Simulation summary

tetragonal Mn1 Ni6 Ta1 in P4/mmm by HSE06 hybrid DFT (remark: doubtful: it includes the strain energy of another functional's geometry) => formation energy -0.22 eV/atom
tetragonal Cu1 Ir3 Si4 Ti2 in P-4m2 by PET-OMat-S (machine-learned potential) => elastic modulus C44 33.98 GPa, Poisson's ratio (Voigt–Reuss–Hill average) 0.399
trigonal Al3 B5 N5 Sb3 in P3m1 by SCAN+rVV10 => volume per atom 12.1 Å^3/atom
monoclinic Hf3 S6 Se2 Zr1 in C2/m by TM => harmonic average of the effective mass of holes over crystal directions 0.325 m0
Pb2Mg6Se4Te3S in Fmm2, -2% biaxial strain in the (001) plane by HSE06 hybrid DFT => length of lattice vector a 8.579 Å, lattice constant b 8.701 Å, c-axis length 26.45 Å, theoretical density 4.344 g/cm³, average nearest-neighbor distance ⟨dNN⟩ 2.635 Å, shortest Te–X distance (X in the first shell) 2.751 Å
tetragonal Hg2 Mg3 Se5 in I-4m2, +1.5% biaxial strain parallel to (001), zero out-of-plane strain by HSE06 hybrid DFT => calculated minimum direct band gap 1.378 eV, ΔE vs. the undeformed cell 4.298 meV/atom, average in-plane stress (tensile positive) 1.528 GPa
rhombohedral Ga1 In3 P4 in R-3m, under 1.5 GPa pressure by r2SCAN meta-GGA => length of lattice vector a 3.798 Å, c-axis length 37.29 Å, theoretical density 5.753 g/cm³, average nearest-neighbor distance ⟨dNN⟩ 2.668 Å, shortest Ga–X distance (X in the first shell) 2.590 Å, first-shell Ga bond distance (max.) 2.590 Å
orthorhombic Hg1 Mn2 S2 Te1 in Imm2 by vdW-DF (remark: not the ground state) => highest spin magnetic moment among all atomic sites 4.450 μB